Calculated properties

- tetragonal Mo6 Ni1 Pt1 (space group P4/mmm): AM05 density of states N(E) averaged over approximately E$_{F}$ ± 0.4 eV 0.903 states/eV per atom